rev-vdW-DF2 gives CH3CHCHC* on Ir(111) a shortest bond from adsorbate C to surface Ir of 1.99 Å, a longest C-C bond length within the adsorbate of 1.52 Å and a longest C-H bond length within the adsorbate of 1.11 Å.